ωB97M-V//ωB97X-D3(BJ) gives gaseous Ag(C2H4)⁻ (in loosely held pieces, anion of: (ethylene)silver) a ground-state multiplicity of 1.
ωB97M-V//ωB97X-D3(BJ) gives gaseous W(OMe)⁻ (anion of: methoxotungsten) a ground-state multiplicity of 5.
ωB97M-V//ωB97X-D3(BJ) gives gaseous La(OH) (name: hydroxolanthanum) a ground-state multiplicity of 1.
ωB97M-V//ωB97X-D3(BJ) gives gaseous IrBr(CO)⁺ (cation of: bromo(carbonyl)iridium) a ground-state multiplicity of 2.